DFT results

Within LDA on r2SCAN+rVV10 geometries, a free-standing HfO$_{2}$ slab (parent phase: monoclinic P21/c, orientation: (110), cation layers: 8) (after adsorption of 1 H$_{2}$O per 38 Å² on each of the two surfaces) (remark: not checked against measurements; sensitive to the arrangement of H) is found to have a magnitude of the difference between its faces' vacuum levels of 0.00 eV.